DFT results

Within DD-PBE0 on r2SCAN geometries, an Ag atom dissolved interstitially in amorphous Si$_{2}$N$_{2}$O (total charge +1, sample mean over the set of cells) (remark: not checked against measurements; a learned potential made the glass; the guest binds to a flaw of the glass in some cells) is found to have a migration energy barrier to a distance of 10 Å, referenced to the lowest site of 2.45 eV.
Within r2SCAN+rVV10 on r2SCAN geometries, an Au atom dissolved interstitially in amorphous Al$_{2}$O$_{3}$ (total charge +1, sample mean over the set of cells) (remark: not checked against measurements; a learned potential made the glass; a lower path may be missing) is found to have a migration energy barrier to a distance of 10 Å, referenced to the lowest site of 3.29 eV.
an Cr atom dissolved interstitially in amorphous InGaZnO$_{4}$ (total charge +3, sample mean over the set of cells) was studied in PBEsol on r2SCAN geometries (remark: not checked against measurements; a learned potential made the glass; an electronic state is unsure), where its migration energy barrier to a distance of 10 Å, referenced to the lowest site equals 2.88 eV.
an extra Sc atom in fluorosilicate glass (SiOF) with 7% F (charge +1, mean over cells) was studied in r2SCAN+rVV10 on r2SCAN geometries (remark: not checked against measurements; the glass is a bond-switching model; a lower path may be missing; an electronic state is unsure), where its migration energy barrier to a distance of 10 Å, referenced to the lowest site equals 2.69 eV.
an extra Rh atom in amorphous MgAl2O4 (charge 0, mean over cells) was studied in PBEsol on r2SCAN geometries (remark: not checked against measurements; a learned potential made the glass; a lower path may be missing), where its migration energy barrier to a distance of 10 Å, referenced to the lowest site equals 2.14 eV.
Within DD-PBE0 on r2SCAN geometries, an Co atom dissolved interstitially in amorphous Al$_{2}$SiO$_{5}$ (total charge 0, sample mean over the set of cells) (remark: not checked against measurements; a learned potential made the glass; an electronic state is unsure) is found to have a migration energy barrier to a distance of 10 Å, referenced to the lowest site of 1.43 eV.
an Na atom dissolved interstitially in amorphous Y$_{2}$O$_{3}$ (total charge +1, sample mean over the set of cells) was studied in PBEsol on r2SCAN geometries (remark: not checked against measurements; a learned potential made the glass; a lower path may be missing), where its migration energy barrier to a distance of 10 Å, referenced to the lowest site equals 3.16 eV.
an Ca atom dissolved interstitially in amorphous La$_{2}$Si$_{2}$O$_{7}$ (total charge +2, sample mean over the set of cells) was studied in DD-PBE0 on r2SCAN geometries (remark: not checked against measurements; a learned potential made the glass), where its migration energy barrier to a distance of 10 Å, referenced to the lowest site equals 2.19 eV.
Within PBEsol on r2SCAN geometries, an Mo atom dissolved interstitially in amorphous TiSi$_{2}$O$_{6}$ (total charge +2, sample mean over the set of cells) (remark: not checked against measurements; a learned potential made the glass; an electronic state is unsure) is found to have a migration energy barrier to a distance of 10 Å, referenced to the lowest site of 2.39 eV.
Within r2SCAN+rVV10 on r2SCAN geometries, Si-rich a-SiN:H (13% H) containing one added Co atom (total charge 0, sample mean over the set of cells) (remark: not checked against measurements; the glass is a bond-switching model; charge or spin leaves the guest in some cells; an electronic state is unsure; a lower path may be missing) is found to have a migration energy barrier to a distance of 10 Å, referenced to the lowest site of 2.44 eV.
Within DFT-r2SCAN, an extra Ir atom in organosilicate glass (SiCOH) with CH2 as a quarter of its bridges (charge +1, mean over cells) (remark: not checked against measurements; the glass is a bond-switching model; a saddle is unconfirmed; a lower path may be missing) is found to have a migration energy barrier to a distance of 10 Å, referenced to the lowest site of 4.07 eV.
an extra Ge atom in organosilicate glass (SiCOH), CH$_{2}$ bridge fraction 25% (total charge 0, sample mean over the set of cells) was studied in DD-PBE0 on r2SCAN geometries (remark: not checked against measurements; the glass is a bond-switching model), where its migration energy barrier to a distance of 10 Å, referenced to the lowest site equals 2.77 eV.